Relaxed structures from a DFT study of Sc on Si's site next to interstitial F in SiC (P63mc); 4H polytype, on the C site with 4 Si at 1.89 Å and the Si site with 4 C at 1.88 to 1.89 Å

They can include metastable forms, forms that only their symmetry keeps from distorting, and reference structures, such as a clean host or a free molecule. Many lattices were held, and may come from another functional. Learned potentials proposed many of the starting structures, and made any amorphous part.

A supercell with the defect (80 C, 1 F, 1 Sc and 79 Si atoms), relaxed in r2SCAN:
161
Lattice="-6.1558 10.6622 0 7.6948 -2.6655 -10.0772 -12.3116 -5.3311 0" pbc="T T T"
Si -1.536 -2.649 -10.071
Si -3.086 -0.013 -10.071
Si 0.002 0.001 -10.075
Si -1.544 2.64 -10.073
Si -4.595 2.662 -10.072
F -10.609 2.684 -9.128
C -3.087 -5.355 -8.19
C -6.147 -5.349 -8.192
C -7.694 -2.668 -8.189
C -4.624 -2.678 -8.196
C -1.543 -2.667 -8.184
C 1.533 -2.671 -8.19
C 4.627 -2.671 -8.204
C -9.242 0.016 -8.188
C -6.165 -0.001 -8.191
C -3.084 -0.007 -8.184
C -0.001 -0.002 -8.188
C 3.082 -0.007 -8.191
C -7.713 2.662 -8.182
C -4.616 2.662 -8.185
C -1.542 2.658 -8.186
C 1.539 2.669 -8.188
C -6.16 5.323 -8.187
C -3.079 5.327 -8.201
C 0.005 5.34 -8.203
C -10.769 2.66 -7.706
Si -6.163 -3.562 -7.561
Si -3.084 -3.564 -7.57
Si -0.004 -3.563 -7.563
Si -7.702 -0.894 -7.559
Si -4.629 -0.899 -7.569
Si -1.54 -0.89 -7.557
Si 1.537 -0.891 -7.564
Si 4.624 -0.899 -7.565
Si -6.157 1.777 -7.558
Si -3.083 1.772 -7.559
Si 0 1.773 -7.562
Si 3.079 1.774 -7.568
Si -4.618 4.44 -7.56
Si -1.54 4.441 -7.575
Si 1.538 4.451 -7.562
Si -3.078 7.104 -7.576
Si -7.699 4.435 -7.547
Si -0.065 7.068 -7.461
Si -4.619 -6.149 -7.429
Si -9.166 1.734 -7.412
C -7.68 -6.233 -5.674
C -9.234 -3.557 -5.677
C -6.165 -3.564 -5.662
C -3.092 -3.566 -5.68
C -10.773 -0.872 -5.672
C -7.702 -0.895 -5.661
C -4.636 -0.902 -5.681
C -1.542 -0.892 -5.661
C 1.538 -0.892 -5.667
C -6.154 1.775 -5.658
C -3.083 1.772 -5.671
C 0 1.775 -5.665
C -4.616 4.44 -5.664
C -1.537 4.449 -5.685
C -6.159 7.1 -5.673
C -3.068 7.102 -5.686
C -12.328 1.764 -5.593
C -9.201 1.759 -5.559
C -7.697 4.437 -5.647
C -10.772 4.466 -5.572
Si -1.556 -2.682 -5.073
Si -3.101 -0.013 -5.072
Si 3.096 -0.011 -5.075
Si -1.544 2.677 -5.074
Si 1.542 2.683 -5.074
Si -4.605 7.982 -5.076
Si -6.165 -5.326 -5.005
Si -7.7 -2.672 -5.038
Si -4.626 -2.674 -5.046
Si -9.228 -0.017 -5
Si -6.164 -0.005 -5.04
Si -0.001 -0.002 -5.033
Si -10.768 2.662 -4.984
Si -7.673 2.668 -4.995
Si -4.614 2.663 -5.037
Si -9.224 5.337 -5.005
Si -6.153 5.328 -5.034
Si -3.075 5.33 -5.049
Si -0.004 5.318 -5.018
Si -1.549 7.994 -5.018
C -9.183 -5.351 -3.209
C -4.626 -2.677 -3.157
C -10.761 -2.618 -3.208
C -6.174 -0.007 -3.153
C -3.133 -0.021 -3.206
C -1.551 2.705 -3.206
C -3.073 5.33 -3.161
C -7.736 7.954 -3.207
C -4.582 7.962 -3.208
C -7.7 -2.672 -3.146
C -12.314 -0.008 -3.138
C -9.234 -0.002 -3.126
C -0.003 -0.005 -3.115
C -13.853 2.663 -3.138
C -10.775 2.658 -3.115
C -7.685 2.67 -3.12
C -4.617 2.662 -3.146
C -12.309 5.327 -3.13
C -9.232 5.319 -3.13
C -6.151 5.329 -3.143
Si -10.618 -4.357 -2.61
Si -1.689 0.964 -2.605
Si -6.16 8.709 -2.608
Si -7.678 -4.448 -2.505
Si -12.312 -1.785 -2.531
Si -9.226 -1.766 -2.503
Si -6.161 -1.783 -2.518
Si -3.087 -1.787 -2.54
Si -13.852 0.884 -2.514
Si -10.776 0.878 -2.5
Si -7.698 0.889 -2.505
Si -4.645 0.881 -2.518
Si -9.233 3.546 -2.497
Si -15.391 3.551 -2.531
Si -12.314 3.551 -2.5
Si -6.149 3.555 -2.501
Si -3.082 3.566 -2.518
Si -10.768 6.212 -2.509
Si -7.701 6.197 -2.506
Si -4.603 6.205 -2.516
Sc 0.003 -0.004 -0.913
C -10.491 -4.284 -0.795
C -1.798 1.025 -0.771
C -6.163 8.577 -0.78
C -12.311 -1.794 -0.638
C -6.158 -1.781 -0.625
C -9.213 -1.734 -0.61
C -13.849 0.887 -0.623
C -10.781 0.88 -0.613
C -7.704 0.899 -0.616
C -4.67 0.877 -0.624
C -12.312 3.549 -0.612
C -9.244 3.534 -0.611
C -15.398 3.558 -0.637
C -6.154 3.555 -0.613
C -3.087 3.582 -0.621
C -13.8 6.209 -0.612
C -10.758 6.212 -0.62
C -7.72 6.173 -0.615
C -4.591 6.193 -0.62
C -9.233 8.88 -0.647
Si -10.742 -2.658 -0.025
Si -7.693 -2.67 -0.001
Si -12.317 -0.014 -0.007
Si -6.181 -0.004 -0.001
Si -3.11 0.007 -0.032
Si -13.858 2.666 -0.004
Si -4.617 2.66 -0.006
Si -1.561 2.668 -0.023
Si -15.363 5.347 -0.021
Si -6.152 5.331 -0.002
Si -3.075 5.328 0
Si -10.772 7.992 -0.012
Si -7.699 7.96 -0.032
Si -4.622 7.971 -0.023
